Simulation summary

* a-InGaZnO4 with interstitial O, mean over sites: HISS + transition-state theory with r²SCAN prefactors (remark: a learned potential made the glass; not checked against measurements; it may sooner change its charge at some sites; a lower hop is often missed) log10 of the lowest-barrier jump rate of the surplus oxide ion, s⁻¹, charge state -2, T = 100 °C -0.9, log10 of the lowest-barrier jump rate of the surplus oxide ion, s⁻¹, charge state -2, T = 250 °C 3.2, log10 of the lowest-barrier jump rate of the surplus oxide ion, s⁻¹, charge state -2, T = 400 °C 5.4
* free-standing (100) slab of polar orthorhombic (Pca21) ZrO2 with 4 cation layers, polar axis c, with 2 × (O replaced by 2 F) on each face per 26 Å² cell: PBEsol on r²SCAN+rVV10 geometries (remark: not checked against measurements; the bare film is only metastable) energy of the exchange reaction between the bare film and HF, evolving H2O, per O replaced by 2 F (negative if exothermic) -2.258 eV
* 4H-SiC, substitutional F impurity at the C site neighboring a substitutional Ge impurity at the Si site (FC–GeSi), 4H polytype, charge +1, on the C site with 4 Si at 1.89 Å and the Si site with 4 C at 1.89 to 1.90 Å, atom: Ge with 3 C at 1.95 to 2.05 Å, part of the defect: PBEsol ΔSCF on r²SCAN geometries (remark: such values missed their lab check) ΔEB(Ge 2p) relative to Ge_Si (q = 0) -0.08 eV
* Mg at the Σ3 (111)[1-10] symmetric tilt grain boundary in bcc W, substituting for W 2.0 Å from the boundary plane, one solute atom per 0.70 nm²: r²SCAN (remark: this method missed its lab check) segregation energy ΔE_seg from a bulk W substitutional site (negative if bound) -0.49 eV
* non-crystalline HfAl2O5, reaction Hf-O + HBr → Hf-Br + H-O of one molecule with one Hf-O bond, at one 2.04 Å bond picked for a low transition state and for a low product, with the attacked Hf bonded to 7 O, and the leaving O to 3 Hf at angles of 99° and 111° to the bond, before the molecule comes: r²SCAN+rVV10 (remark: a learned potential made the glass) Bader charge on Hf at the site of attack 2.61 e, AIM charge on the departing oxygen atom -1.31 e
* SrO (Fm-3m), cleavage on the (111) plane: r²SCAN (remark: this method missed its lab check; may depend on the slab's thickness; leaves out plastic flow and lattice trapping) critical mode-I stress intensity factor from the Griffith criterion 0.64 MPa m^0.5
* an O vacancy with added H near the interface of amorphous ZrO2 on amorphous Al2O3, 0.1 Å into the amorphous Al2O3 from interface 1: r²SCAN (remark: one site in one model; not checked against measurements) E_bind of H (isolated-atom reference, positive = stable against loss of the atom), same charge -1 with and without the atom 3.29 eV
* wurtzite AlN, substitutional Ga impurity at the Al site neighboring a substitutional Y impurity at the Al site (GaAl–YAl), charge +1, spin 1/2, about C1 symmetry, nucleus: Al with 4 N at 1.85 to 1.91 Å, 1.91 Å from the atom with the most spin: HSE (remark: the isotropic part lacks core polarization) a_iso(²⁷Al) -26.3 MHz, b(²⁷Al) = (A∥ − A_iso)/2 0.74 MHz